Formula	System	Functional	Result
cluster of 6 Re atoms on a single layer of 1T-PtSe₂	lowest flat-lying form	r²SCAN+rVV10	minimum Re–Re distance within the cluster 2.25 Å; minimum distance to surface Se atoms 2.40 Å; net Bader charge of the cluster 1.15 e; Σm_Hirshfeld over the cluster atoms (spin only) 2.5 Bohr magnetons; adhesion energy relative to the free cluster frozen in its supported geometry (positive = bound) 6.97 eV
a 2-atom Re cluster on Co(0001)	lowest flat-lying form	RPBE	minimum Re–Re distance within the cluster 2.30 Å; minimum distance to surface Co atoms 2.29 Å; net Bader charge of the cluster -0.02 e; Σm_Hirshfeld over the cluster atoms (spin only) 0.4 Bohr magnetons; adhesion energy relative to the free cluster frozen in its supported geometry (positive = bound) 6.35 eV
a 6-atom Re cluster on Mo(110)	lowest heaped or upright form	r²SCAN+rVV10	minimum Re–Re distance within the cluster 2.45 Å; minimum distance to surface Mo atoms 2.35 Å; net Bader charge of the cluster -1.58 e; Σm_Hirshfeld over the cluster atoms (spin only) 0.0 Bohr magnetons; adhesion energy relative to the free cluster frozen in its supported geometry (positive = bound) 22.18 eV
a 4-atom Re cluster on monolayer 1T-HfS2	lowest heaped or upright form	r²SCAN+rVV10	minimum Re–Re distance within the cluster 2.35 Å; minimum distance to surface S atoms 2.40 Å; net Bader charge of the cluster 1.11 e; Σm_Hirshfeld over the cluster atoms (spin only) 1.5 Bohr magnetons; adhesion energy relative to the free cluster frozen in its supported geometry (positive = bound) 8.37 eV